According to r2SCAN, monoclinic Zr2PbBaO6 in Cm, monoclinic (remark: doubtful) has a hole effective mass (harmonic mean over directions) of 1.587 m_0.
According to PBEsol, rhombohedral SnZnN2 in R3m, rhombohedral has a ΔHf of 0.05 eV atom⁻¹.